Computed values

Calculations on the reaction CH3* + H* → CH4(g) (recombinative desorption) at two bonded surface atoms (Ga-CH3 and N-H) on otherwise bare GaN(101̄0) surface under +1.5% biaxial strain (1.35 nm² cell) with r2SCAN+rVV10 (remark: this method missed its lab check on barriers) yield a forward reaction barrier, Ea,fwd of 2.36 eV and an Eb,rev referenced to the adsorbed products of 0.99 eV.
Calculations on an In atom (bonded to 6 O; 3.88 Å from the defect) at an O vacancy with two H 3.6 and 3.9 Å away (charge +2; as one H on metal and a hydroxyl; the missing O was bonded to 1 In and 3 Zn; the metals nearest to the vacant site are Zn at 1.7 Å, Zn at 2.2 Å, Zn at 2.2 Å, In at 2.5 Å and Zn at 3.0 Å) in amorphous In-Ga-Zn-O (In:Ga:Zn = 2:1:3) with HSE06 on r2SCAN geometries (remark: such values missed their lab check, which had only other elements; a learned potential made the glass) yield a ¹¹⁵In C_Q of 310 MHz.
With PBEsol on HSE06 geometries, we obtain for lanthanum-site manganese (Mn_La) in hexagonal lanthanum sesquioxide (charge -1, spin 5/2, about C3v symmetry, nucleus: La with 7 O at 2.35 to 2.81 Å, 5.52 Å from the atom with the most spin) (remark: hardly checked against measurements for such a metal; the isotropic part lacks core polarization) an A_iso(¹³⁹La) of 1.04 MHz and an anisotropic ¹³⁹La hyperfine coupling constant b (A∥ = a + 2b) of 0.24 MHz.
With rev-vdW-DF2, we obtain for the band of the bend of OH bonded to Ga (4 modes per cell) at the reacting site before the step O-H* + SiMe3(NMe2) → O-SiMe3* + HNMe2 on GaAs(110) slab with a single H adsorbed on every top-layer As and a single OH on every top-layer Ga (1.4 nm² cell) an intensity-weighted average harmonic wavenumber of 840 cm^-1.